Simulation summary

- Hf2TiS2Se4 (P-3m1), V substituting for Hf, 1 in 8: r²SCAN+D3(BJ) a-axis length 3.619 Å, lattice constant c 18.02 Å, mean dopant-site bond length (CN = 6) 2.556 Å, ΔV/V (per-atom volumes) -1.702 %
- Cu3NiMg2 (R-3m, #166): r2SCAN a-axis length 4.853 Å, lattice constant c 12.09 Å